{"formula": "intermetallic HfTiNi2W2", "sg": "Imm2", "xc": "SCAN", "DOS near E_F (about ±0.4 eV) [states/eV per atom]": 1.131}
{"formula": "Sn3Si2C", "sg": "Cm", "xc": "r2SCAN", "DOS near E_F (about ±0.4 eV) [states/eV per atom]": 0.085, "largest normal-mode wavenumber at the simulation cell's Brillouin-zone center [1/cm]": 781.3}
{"formula": "Ta2WSnS8", "sg": "P3m1", "case": "on the lattice of Ta2WSnSe8", "xc": "HSE06", "DOS near E_F (about ±0.4 eV) [states/eV per atom]": 0.313}
{"formula": "Sn4S6TeSe", "sg": "Cm", "xc": "rVV10", "DOS near E_F (about ±0.4 eV) [states/eV per atom]": 0.157, "largest normal-mode wavenumber at the simulation cell's Brillouin-zone center [1/cm]": 294.6, "mixing energy relative to Sn2S3Se and Sn2S3Te in the C2/m structure [meV atom⁻¹]": 0.622}
{"formula": "LaCo2BGe", "sg": "I4mm", "xc": "r2SCAN", "DOS near E_F (about ±0.4 eV) [states/eV per atom]": 0.558}
{"formula": "ZrTiSi2", "sg": "Amm2", "xc": "r2SCAN+D3(BJ)+SOC", "DOS near E_F (about ±0.4 eV) [states/eV per atom]": 0.381, "mixing energy relative to ZrSi and TiSi in the Cmcm structure [meV atom⁻¹]": 44.25}
{"formula": "BaSrLa2Au4Sn4", "sg": "C2/m", "xc": "WC", "DOS near E_F (about ±0.4 eV) [states/eV per atom]": 0.468}
{"formula": "rhodium aluminum gallium silicide (Rh4AlGaSi4)", "sg": "C2/m", "xc": "r2SCAN+rVV10", "DOS near E_F (about ±0.4 eV) [states/eV per atom]": 0.235}
{"formula": "intermetallic Ir4PdAuZn6", "sg": "I4/mmm", "case": "uniaxially strained by +1% along [001]", "xc": "PBEsol", "DOS near E_F (about ±0.4 eV) [states/eV per atom]": 0.496, "elastic strain energy [meV atom⁻¹]": 0.571, "uniaxial stress (tension positive) [GPa]": 1.203}
{"formula": "L10 PtMn", "case": "uniaxially strained by +1.6% along [001]", "experiment": "unstrained PtMn (P4/mmm): ordered moment 4.3 μB (for Mn, neutron diffraction)", "xc": "r2SCAN", "remark": "doubtful: the run may have ended in a false, metastable or unconverged electronic or spin state", "DOS near E_F (about ±0.4 eV) [states/eV per atom]": 0.351, "largest normal-mode wavenumber at the simulation cell's Brillouin-zone center [1/cm]": 218.8, "maximum atom-resolved spin moment [μ_B]": 4.111}
{"formula": "AgRhCu3", "sg": "P2/m", "xc": "PBEsol", "DOS near E_F (about ±0.4 eV) [states/eV per atom]": 0.664, "largest normal-mode wavenumber at the simulation cell's Brillouin-zone center [1/cm]": 265.6, "mixing energy relative to Rh2Cu3 and Ag2Cu3 in the R-3m structure [meV atom⁻¹]": 89.86}
{"formula": "IrRhPt10", "sg": "I4/mmm", "case": "+3% biaxial strain in the (001) plane, other dimensions held", "xc": "mBEEF", "DOS near E_F (about ±0.4 eV) [states/eV per atom]": 1.531}